First-principles data

When AlIrU [P-62m, #189] is calculated with DFT-r2SCAN (remark: metallic, and in good metals electrons carry most of the heat), the Pugh ratio (K/G) is 2.56, the speed of sound (longitudinal) is 4.07 km/s, the transverse elastic wave velocity v_t is 2.06 km/s, the mean sound speed is 2.31 km/s, the θ_Debye is 258 K and the κ_min is 0.64 W/m-K.
We ran r2SCAN+rVV10 on FeTiTe3 [P21/m] and found that its Pugh ratio (K/G) is 1.66, its speed of sound (longitudinal) is 2.74 km/s, its transverse elastic wave velocity v_t is 1.58 km/s, its mean sound speed is 1.76 km/s, its θ_Debye is 174 K and its κ_min is 0.36 W/m-K.
We ran DFT-r2SCAN on BaO8Sr2V2 [R-3m, #166] and found that its Pugh ratio (K/G) is 2.19, its speed of sound (longitudinal) is 5.42 km/s, its transverse elastic wave velocity v_t is 2.88 km/s, its mean sound speed is 3.22 km/s, its θ_Debye is 393 K and its κ_min is 1.0 W/m-K.
We ran DFT-r2SCAN on GeMoPt2Si2 [Pmc21, #26] (remark: metallic, and in good metals electrons carry most of the heat) and found that its Pugh ratio (K/G) is 2.11, its speed of sound (longitudinal) is 5.35 km/s, its transverse elastic wave velocity v_t is 2.88 km/s, its mean sound speed is 3.22 km/s, its θ_Debye is 387 K and its κ_min is 1.0 W/m-K.
We ran DFT-r2SCAN on NiPt3Rh4 [I4/mmm, #139] (remark: metallic, and in good metals electrons carry most of the heat) and found that its Pugh ratio (K/G) is 2.16, its speed of sound (longitudinal) is 5.14 km/s, its transverse elastic wave velocity v_t is 2.75 km/s, its mean sound speed is 3.07 km/s, its θ_Debye is 379 K and its κ_min is 1.0 W/m-K.
When ordered Sr4.5Ca0.5Si3 [I4/m, #87] is calculated with DFT-r2SCAN (remark: metallic, and in good metals electrons carry most of the heat), the Pugh ratio (K/G) is 1.41, the speed of sound (longitudinal) is 4.57 km/s, the transverse elastic wave velocity v_t is 2.76 km/s, the mean sound speed is 3.05 km/s, the θ_Debye is 286 K and the κ_min is 0.56 W/m-K.
We ran DFT-r2SCAN on CoPt6V2 [Fmmm, #69] (remark: metallic, and in good metals electrons carry most of the heat) and found that its Pugh ratio (K/G) is 2.39, its speed of sound (longitudinal) is 4.63 km/s, its transverse elastic wave velocity v_t is 2.40 km/s, its mean sound speed is 2.69 km/s, its θ_Debye is 329 K and its κ_min is 0.89 W/m-K.
We ran DFT-r2SCAN on AgAl12Mg16 [Cm, #8] (remark: metallic, and in good metals electrons carry most of the heat) and found that its Pugh ratio (K/G) is 2.01, its speed of sound (longitudinal) is 6.15 km/s, its transverse elastic wave velocity v_t is 3.36 km/s, its mean sound speed is 3.75 km/s, its θ_Debye is 415 K and its κ_min is 0.99 W/m-K.
We ran DFT-r2SCAN on Au4Cu2Pd3 [C2/m, #12] (remark: metallic, and in good metals electrons carry most of the heat) and found that its Pugh ratio (K/G) is 3.88, its speed of sound (longitudinal) is 3.87 km/s, its transverse elastic wave velocity v_t is 1.69 km/s, its mean sound speed is 1.91 km/s, its θ_Debye is 229 K and its κ_min is 0.65 W/m-K.
When Cu3Ni [I4/mmm, #139] is calculated with DFT-r2SCAN (remark: metallic, and in good metals electrons carry most of the heat), the Pugh ratio (K/G) is 2.70, the speed of sound (longitudinal) is 5.38 km/s, the transverse elastic wave velocity v_t is 2.68 km/s, the mean sound speed is 3.00 km/s, the θ_Debye is 401 K and the κ_min is 1.2 W/m-K.
We ran r2SCAN+rVV10 on rubidium copper trichloride [C2/c, #15] and found that its Pugh ratio (K/G) is 2.22, its speed of sound (longitudinal) is 3.02 km/s, its transverse elastic wave velocity v_t is 1.60 km/s, its mean sound speed is 1.79 km/s, its θ_Debye is 183 K and its κ_min is 0.41 W/m-K.
When Pd2SnTe3 [P-3m1, #164] is calculated with r2SCAN+rVV10 (remark: metallic, and in good metals electrons carry most of the heat), the Pugh ratio (K/G) is 2.54, the speed of sound (longitudinal) is 3.39 km/s, the transverse elastic wave velocity v_t is 1.73 km/s, the mean sound speed is 1.93 km/s, the θ_Debye is 199 K and the κ_min is 0.45 W/m-K.
We ran DFT-r2SCAN on GeMnO [Imm2, #44] (remark: metallic, and in good metals electrons carry most of the heat) and found that its Pugh ratio (K/G) is 2.40, its speed of sound (longitudinal) is 4.59 km/s, its transverse elastic wave velocity v_t is 2.38 km/s, its mean sound speed is 2.66 km/s, its θ_Debye is 327 K and its κ_min is 0.89 W/m-K.
When BiPd2Sr2 [Immm, #71] is calculated with r2SCAN+rVV10 (remark: metallic, and in good metals electrons carry most of the heat), the Pugh ratio (K/G) is 2.79, the speed of sound (longitudinal) is 3.39 km/s, the transverse elastic wave velocity v_t is 1.67 km/s, the mean sound speed is 1.88 km/s, the θ_Debye is 189 K and the κ_min is 0.43 W/m-K.
When V5Al4 [I4/mmm] is calculated with DFT-r2SCAN (remark: metallic, and in good metals electrons carry most of the heat), the Pugh ratio (K/G) is 1.59, the speed of sound (longitudinal) is 7.10 km/s, the transverse elastic wave velocity v_t is 4.15 km/s, the mean sound speed is 4.60 km/s, the θ_Debye is 566 K and the κ_min is 1.5 W/m-K.
When CoCuPdTi [P4mm, #99] is calculated with DFT-r2SCAN (remark: metallic, and in good metals electrons carry most of the heat), the Pugh ratio (K/G) is 2.44, the speed of sound (longitudinal) is 5.46 km/s, the transverse elastic wave velocity v_t is 2.81 km/s, the mean sound speed is 3.15 km/s, the θ_Debye is 396 K and the κ_min is 1.1 W/m-K.